Simulation summary

Yb7Co4InGe12 in P4/m; r²SCAN; mean Bader charge (Yb): 1.39 e; mean Bader charge (Co): -0.45 e; mean Bader charge (In): -0.52 e; mean Bader charge (Ge): -0.61 e
Zn<sub>6</sub>Au<sub>2</sub>Cu<sub>3</sub> in Imm2, orthorhombic; r²SCAN; volume: 14.3 Å³ per atom
Zn<sub>2</sub>Pd<sub>3</sub>Li<sub>3</sub> in R3m, rhombohedral; r²SCAN; volume: 13.6 Å³ per atom
Cd<sub>3</sub>MgS<sub>4</sub> in P-43m, cubic; r2SCAN+rVV10; field gradient Vzz (Mg): 0.00 ×10²¹ V/m²; field gradient Vzz (Cd): 1.58 ×10²¹ V/m²; field gradient's asymmetry (Cd): 0.00; field gradient Vzz (S): -2.78 ×10²¹ V/m²; field gradient's asymmetry (S): 0.00; quadrupole coupling size (S): 4.66 MHz